DFT results

## MoNi2 (I4/mmm), (001) surface, 10.7 Å film
r²SCAN+rVV10 results
remark: doubtful: it includes the strain energy of another functional's geometry
E_surf: 2.71 J m-2